DFT results

1. Co$_2$P$_5$O$_{16}$ [P2/c]: r2SCAN+U (remark: the magnetic order is undecided) largest atomic moment 0.22 μB, magnetisation 0.04 T, lead of parallel spins over the best other order 0.0 meV per magnetic atom